Calculated properties

## monoclinic K2I3Br (space group C2/m)
DFT (LDA) results
calculated smallest direct gap: 1.831 eV

## monoclinic C2H6Cl2SO (space group P21), at 2 GPa
rVV10 results
lowest optical phonon at the zone centre (negative if imaginary): 46.89 cm⁻¹

## triclinic Ag2HgGeSeTe3 (space group P1)
DFT (r2SCAN) results
remark: doubtful: a label or description may not fit the structure that was computed
energy relative to the Cm order with 50% unlike pairs: 0.125 meV/atom

## SrGaSiH (space group P3m1), +2.4% biaxial strain in the (10-10) plane, other dimensions held
rev-vdW-DF2 results
remark: doubtful
hole mass (harmonic mean over directions): 0.696 m_e

## trigonal Ba3ScTi2O9 (space group P-3m1)
DFT (r2SCAN) results
formation energy: -3.4 eV/atom

## trigonal RaMgBiH (space group P3m1)
r2SCAN+SOC results
hole mass (harmonic mean over directions): 0.241 m_e

## tetragonal Ba2CoPtN (space group P4/mmm)
DFT (PBEsol) results
remark: not the ground state; doubtful
elastic constant C33: 271.8 GPa
elastic constant C44: 15.40 GPa
Poisson's ratio (Hill average): 0.318
longitudinal speed of sound in a polycrystal: 3.790 km/s
transverse speed of sound in a polycrystal: 1.957 km/s
elastic Debye temperature: 233.8 K

## orthorhombic Ta3W2Nb3 (space group Imm2), at 12 GPa
DFT (r2SCAN) results
lattice constant a: 3.200 Å
lattice constant b: 4.571 Å
lattice constant c: 18.12 Å
density: 14.91 g/cm³
mean distance to the nearest neighbour: 2.751 Å
shortest distance from Ta to its first shell of neighbours: 2.772 Å